We ran HSE06 on the Ge_Y-Ge_Y associate in cubic yttrium(III) oxide (Ia-3) (charge -1, spin 1/2, on the Y site with 6 O at a mean 2.28 Å and the Y site with 6 O at a mean 2.28 Å, about C1 symmetry, nucleus: O with 1 Ge at 1.78 Å and 2 Y at 2.22 to 2.50 Å, 1.78 Å from the atom with the most spin) (remark: this charge is never the stable one) and found that its principal component of A(¹⁷O) with the smallest absolute value is -31.1 MHz, its ¹⁷O principal hyperfine coupling constant (middle by magnitude) is -31.2 MHz, its principal component of A(¹⁷O) with the largest absolute value is -85.1 MHz and its core contribution to the ¹⁷O Fermi contact term is 14.2 MHz.
We ran r²SCAN + T-matrix on interstitial As in wurtzite GaN (P63mc) (charge +3) (remark: not checked against measurements; the defect's scattering is probably a little low; a charged defect's resonance can depend on the cell's size) and found that its f_res,min from the phonon scattering phase shifts, sharp or broad resonance is 1.7 THz.
When an adatom of Ge on free-standing monolayer 2H-MoTe2 is calculated with r²SCAN+rVV10, the charge state with the lowest formation energy at midgap E_F is 0.00 e.
We ran r²SCAN with a full core hole on an O atom (of a hydroxyl; neighbours In at 2.20 Å (which has 4 O), In at 2.25 Å (5 O), In at 2.34 Å (6 O); H at 0.972 Å; 0.97 Å from the defect) at interstitial H (charge +1; as a hydroxyl; nearest metals In at 2.5 Å, In at 2.6 Å, In at 2.7 Å, Zn at 2.9 Å and Ga at 3.2 Å) in reduced-density amorphous InGaZnO₄ (ρ = 4.75 g cm⁻³) (spectral broadening 1 eV, measured ZnO peak used as the energy calibration standard) (remark: such values missed their lab check; a learned potential made the glass) and found that its O K-edge absorption onset at a cross section of 0.25 Mb is 533.39 eV, its O K-edge XAS centroid (528–548 eV) is 539.02 eV, its energy of the 1st of 2 peaks in the oxygen K-edge X-ray absorption spectrum is 535.3 eV and its O K-edge absorption peak energy (2nd of 2 peaks) is 538.2 eV.
We ran PBEsol on BaTiO₃ perovskite, Ba site shared with 1 Bi and 1 K per 8 formula units (zero-stress geometry with Cm symmetry, lowest-energy atomic arrangement found, axes chosen so that a_pc ≤ b_pc ≤ c_pc) (remark: the same calculation in r2SCAN+rVV10 missed its lab check; functionals give different space groups; the cell is polar, so this may be a frozen ferroelectric's response) and found that its frequency of the soft mode polarized along a is 46 1/cm, its frequency of the b-polarised soft phonon is 46 1/cm, its wavenumber of the soft transverse optical phonon polarised along c is 148 1/cm, its soft-mode dielectric strength normalised to the sum over all polar phonons (E ∥ a) is 0.41, its soft-mode dielectric strength normalised to the sum over all polar phonons (E ∥ b) is 0.41 and its soft-mode fraction of the ionic dielectric tensor component ε_ion,cc is 0.11.
We ran r²SCAN+rVV10 on a shorted capacitor of tetragonal (P4mm) PbZr0.5Ti0.5O3 (001) between TiN(001) electrodes (17 cation planes thick, ending in PbO, ordered alloy, rock-salt TiN strained to fit the film, abrupt single-domain model) (remark: this method missed its lab check; the electrode is strained by up to 5.5%; sensitive to spin; a band edge is near the Fermi level in r2SCAN+rVV10, so carriers may spill into the film; electrons in the film probably pin an interface's barrier; includes any change in the interface's bonding) and found that its switching-induced shift of the electron injection barrier (P away from minus toward the electrode) is -0.61 eV.
We ran ωB97M-V/C-PCM//B3LYP-D4 on Ge–Si bond cleavage in GeH₂(SiH₃)-SiH₃ (a cluster model of SiGe) by HF together with H₃O⁺ in aqueous solution (3 explicit H2O added, c(etchant) = 1 mol/L, etchant parts already associated, dissociative) (remark: this method missed its lab check; the change with temperature is unreliable; ωB97M-V's barriers for Ge and SiGe are far above those from measured etch rates) and found that its base-10 logarithm of the per-bond Eyring rate in s⁻¹ at 80 °C and a pre-associated etchant concentration of 1 mol L⁻¹ is -16.6.
When the Ga_Zr-Nb_Zr associate in monoclinic zirconium oxide (P2₁/c) (lowest-energy configuration for each charge state) is calculated with r2SCAN (remark: not checked against measurements), the algebraically smallest eigenvalue of P_ij, the elastic dipole tensor, in the 0 charge state (positive if the crystal expands) is -15.3 eV, the median of the three elastic dipole tensor eigenvalues for the defect with charge 0 (positive when the crystal tends to expand) is -8.7 eV and the largest principal value of the elastic dipole tensor in charge state 0 (positive for lattice expansion) is -2.7 eV.
When the C_O-Y_Al associate in α-aluminium oxide (charge +1, spin 1/2, about C1 symmetry, nucleus: Al with 5 O at 1.84 to 1.99 Å and 1 C at 1.98 Å, 1.98 Å from the atom with the most spin) is calculated with PBEsol on HSE06 geometries (remark: a lower, rearranged state exists; the isotropic part lacks core polarization), the ²⁷Al isotropic hyperfine coupling constant is -29.3 MHz and the ²⁷Al dipolar hyperfine coupling b (A_∥ = a_iso + 2b) is 0.61 MHz.
We ran r2SCAN on a Si vacancy near the interface of Si4O5N2 on Si(001) (1.0 Å into the Si from interface 1, at a site bonded to 1 O + 3 Si) (remark: one site in one model; a nearby site is lower; a lower state of another sort isn't counted; the same calculation in HSE06 missed its lab check) and found that its Hubbard U of the defect level, U_eff, with q = 0 as the middle charge state is 0.89 eV.
When a Ga atom (neighbours O at 1.85, 1.86 and 1.89 Å; H at 2.10 Å; nearest metal Ga at 2.70 Å; 1.72 Å from the defect) with the most spin in its sphere at an O vacancy holding one H (charge 0; as H on metal; the missing O was bonded to 3 Ga; nearest metals Ga at 1.6 Å, Ga at 1.7 Å, Ga at 2.3 Å, Ga at 3.3 Å and Ga at 3.4 Å) in amorphous gallium zinc oxide with an atomic Ga:Zn ratio of 5:1 is calculated with LAK on r²SCAN geometries (remark: not checked against measurements; a learned potential made the glass; the isotropic part lacks core polarization; this form is never the stable one in HSE06), the ⁶⁹Ga Fermi-contact hyperfine constant is 2659 MHz, the gallium-69 principal hyperfine value of least magnitude is 2590 MHz, the intermediate-magnitude principal value of the ⁶⁹Ga hyperfine tensor is 2592 MHz and the principal ⁶⁹Ga hyperfine coupling constant of largest magnitude is 2795 MHz.
We ran r2SCAN on the point defect Sb_Al in rhombohedral lanthanum aluminum oxide (R-3c) (q = 0) (remark: such values missed their lab check) and found that its initial-state O 1s core-level binding-energy shift relative to the perfect crystal, averaged over 3 atoms 2.1 Å from the defect center is 0.36 eV and its initial-state O 1s core-level binding-energy shift relative to the perfect crystal, averaged over 3 atoms 2.2 Å from the defect center is -0.34 eV.
We ran HSE06 ΔSCF on r²SCAN geometries on an In atom (neighbours O at 2.00, 2.05, 2.07 and 2.19 Å; nearest metal In at 3.13 Å; 2.56 Å from the defect) at an O vacancy (charge +2; the missing O was bonded to 4 In; nearest metals In at 2.2 Å, In at 2.6 Å, In at 2.7 Å, In at 2.8 Å and In at 3.6 Å) in a-In₂O₃ (remark: not checked against measurements; a learned potential made the glass; includes a lasting rearrangement of the glass; without the cell's charged background, about 0.2 eV higher per unit of positive charge) and found that its ΔBE(In 3d) relative to the In mean in the defect-free film is 0.37 eV.
We ran r²SCAN molecular dynamics on the recoil ejection of H from the surface of silicon (100) (clean p(2×2) asymmetric-dimer starting surface, HBr uptake 6.8 nm⁻²) (single recoil event of 4.032 eV, H knocked outward at 0° to the surface normal, starting 1.61 Å below the highest atom, 1 H-Si bond to the substrate, 1.18 nm² supercell at 0 K) and found that its elevation of H relative to its starting height at an elapsed time of 31.17 fs is 3.50 angstrom.
We ran r²SCAN ΔSCF on a-Ga₂O₃ (melt-quench model no. 8, without defects) (remark: such values missed their lab check; a learned potential made the glass) and found that its change in the site-averaged binding-energy spacing ΔE_B(O 1s − Ga 2p) on going from crystalline β-Ga₂O₃ to the sample is -0.12 eV.
We ran HSE06 on r²SCAN geometries on an O atom (bonded to 1 In and 2 Ga; 3.69 Å from the defect) at an O vacancy holding two H (charge +2; as one H on metal and a hydroxyl; the missing O was bonded to 3 Ga; nearest metals Ga at 1.9 Å, Ga at 1.9 Å, Ga at 3.1 Å, Ga at 3.8 Å and Ga at 3.9 Å) in amorphous indium gallium oxide with an atomic In:Ga ratio of 1:5 (remark: such values missed their lab check; a learned potential made the glass) and found that its ¹⁷O quadrupolar coupling constant C_Q is 6.58 MHz.